Calculated properties

| Compound | Space group | Case | Functional | Remark | Relative energy E_rel (reference: Cmc21 ordering) [meV atom⁻¹] |
|---|---|---|---|---|---|
| monoclinic aluminum tantalate (AlTaO4) | Cm | ordered, space group Cm, 50% unlike pairs | PW91 | doubtful: it includes the strain energy of another functional's geometry | -38.66 |